Computed values

According to r²SCAN+rVV10 and HSE06, Ga4MnSe8Zn (P-4, tetragonal) has a longitudinal piezoelectric e constant maximised over direction of 0.10 C/m2, a longitudinal piezoelectric d constant maximised over direction of 1.4 pC/N, a maximum shear piezoelectric coefficient d of 3.4 pC/N, an absolute value of the hydrostatic piezoelectric modulus dh of 0.0 pC/N, a maximum g33 over all directions of 17.4 mV m/N and a highest electromechanical coupling constant K² (thickness mode) of 0.1 %.
At the r²SCAN+U and HSE06 level, gadolinium chromate(V) (GdCrO4) (I4_122, tetragonal) shows a longitudinal piezoelectric e constant maximised over direction of 0.00 C/m2, a longitudinal piezoelectric d constant maximised over direction of 0.0 pC/N, a maximum shear piezoelectric coefficient d of 3.2 pC/N, an absolute value of the hydrostatic piezoelectric modulus dh of 0.0 pC/N, a maximum g33 over all directions of 0.0 mV m/N and a highest electromechanical coupling constant K² (thickness mode) of 0.0 %.
At the r²SCAN+U+rVV10 and HSE06 level, H6NO6P2V (Cmc2_1, orthorhombic) shows a longitudinal piezoelectric e constant maximised over direction of 0.30 C/m2, a longitudinal piezoelectric d constant maximised over direction of 7.8 pC/N, a maximum shear piezoelectric coefficient d of 15.0 pC/N, an absolute value of the hydrostatic piezoelectric modulus dh of 5.6 pC/N, a maximum g33 over all directions of 149 mV m/N and a highest electromechanical coupling constant K² (thickness mode) of 3.6 %.
According to r²SCAN+rVV10 and r²SCAN, rubidium germanium bromide (RbGeBr3) (Pna2_1, orthorhombic) has a longitudinal piezoelectric e constant maximised over direction of 0.36 C/m2, a longitudinal piezoelectric d constant maximised over direction of 12.9 pC/N, a maximum shear piezoelectric coefficient d of 20.9 pC/N, an absolute value of the hydrostatic piezoelectric modulus dh of 11.7 pC/N, a maximum g33 over all directions of 152 mV m/N and a highest electromechanical coupling constant K² (thickness mode) of 4.8 %.
At the DFT (r2SCAN) level, BaSrMgWO6 (F-43m) shows a longitudinal piezoelectric e constant maximised over direction of 0.50 C/m2, a longitudinal piezoelectric d constant maximised over direction of 2.6 pC/N, a maximum shear piezoelectric coefficient d of 4.5 pC/N, an absolute value of the hydrostatic piezoelectric modulus dh of 0.0 pC/N, a maximum g33 over all directions of 11.4 mV m/N and a highest electromechanical coupling constant K² (thickness mode) of 0.4 %.
According to DFT (r2SCAN), Ca2Sn3O8 (P63mc) has a longitudinal piezoelectric e constant maximised over direction of 0.35 C/m2, a longitudinal piezoelectric d constant maximised over direction of 6.7 pC/N, a maximum shear piezoelectric coefficient d of 8.6 pC/N, an absolute value of the hydrostatic piezoelectric modulus dh of 0.8 pC/N, a maximum g33 over all directions of 89.3 mV m/N and a highest electromechanical coupling constant K² (thickness mode) of 1.4 %.
At the DFT (r2SCAN) level, wurtzite beryllium oxide (P6_3mc, hexagonal) shows a longitudinal piezoelectric e constant maximised over direction of 0.26 C/m2, a longitudinal piezoelectric d constant maximised over direction of 0.6 pC/N, a maximum shear piezoelectric coefficient d of 0.8 pC/N, an absolute value of the hydrostatic piezoelectric modulus dh of 0.1 pC/N, a maximum g33 over all directions of 9.8 mV m/N and a highest electromechanical coupling constant K² (thickness mode) of 0.2 %.
According to DFT (r2SCAN), SrNbVO6 (P3) has a longitudinal piezoelectric e constant maximised over direction of 0.57 C/m2, a longitudinal piezoelectric d constant maximised over direction of 8.0 pC/N, a maximum shear piezoelectric coefficient d of 15.2 pC/N, an absolute value of the hydrostatic piezoelectric modulus dh of 2.9 pC/N, a maximum g33 over all directions of 41.1 mV m/N and a highest electromechanical coupling constant K² (thickness mode) of 1.3 %.
According to r²SCAN+rVV10 and r²SCAN, GeSe4Sr3 (Pmn2_1, orthorhombic) has a longitudinal piezoelectric e constant maximised over direction of 1.82 C/m2, an absolute value of the hydrostatic piezoelectric modulus dh of 1.8 pC/N and a maximum g33 over all directions of 129 mV m/N.
According to DFT (r2SCAN), O6RbScSe2 (P6_3mc, hexagonal) has a longitudinal piezoelectric e constant maximised over direction of 0.42 C/m2, a longitudinal piezoelectric d constant maximised over direction of 17.0 pC/N, a maximum shear piezoelectric coefficient d of 25.2 pC/N, an absolute value of the hydrostatic piezoelectric modulus dh of 14.3 pC/N, a maximum g33 over all directions of 308 mV m/N and a highest electromechanical coupling constant K² (thickness mode) of 11.1 %.
According to DFT (r2SCAN), Ag2F6Hf (P-62m, hexagonal) has a longitudinal piezoelectric e constant maximised over direction of 0.31 C/m2, a longitudinal piezoelectric d constant maximised over direction of 9.6 pC/N, a maximum shear piezoelectric coefficient d of 19.3 pC/N, an absolute value of the hydrostatic piezoelectric modulus dh of 0.0 pC/N, a maximum g33 over all directions of 135 mV m/N and a highest electromechanical coupling constant K² (thickness mode) of 1.2 %.
At the DFT (r2SCAN) level, ordered Mg0.25Zn0.75S (I-42m, tetragonal) shows a longitudinal piezoelectric e constant maximised over direction of 0.21 C/m2, a longitudinal piezoelectric d constant maximised over direction of 2.5 pC/N, a maximum shear piezoelectric coefficient d of 4.3 pC/N, an absolute value of the hydrostatic piezoelectric modulus dh of 0.0 pC/N, a maximum g33 over all directions of 34.7 mV m/N and a highest electromechanical coupling constant K² (thickness mode) of 0.5 %.